{"compound": "α-cristobalite SiO2(101) with a single-silanol density of 4.9 nm⁻²", "system": "band of the O-H stretch of weakly hydrogen-bonded OH bonded to Si (the lower in wavenumber of 2 such; one mode per cell) at the reacting site before the step O-SiMe3* + SiCl4 → O-SiCl3* + SiMe3Cl (earlier: SiMe3(NMe2) binds at O-H and loses NMe2 as HNMe2), cell covering 1.6 square nanometres", "method": "r2SCAN+rVV10", "mean bond length ⟨r⟩ of the stretching bonds [Å]": 0.968, "bond-projected interatomic force constant in Cartesian coordinates [eV/Å²]": 47.1, "H···O hydrogen-bond length [Å]": 2.34}